Simulation summary

Q: What does r²SCAN+rVV10 give for benzene adsorbed on Si(111), with one H on each top Si atom (coverage 0.87 per nm², intact)?
A: The net atoms-in-molecules (Bader) charge on the adsorbate is 0.01 e and the adsorption-induced change in vacuum level, ΔE_vac is -0.07 eV.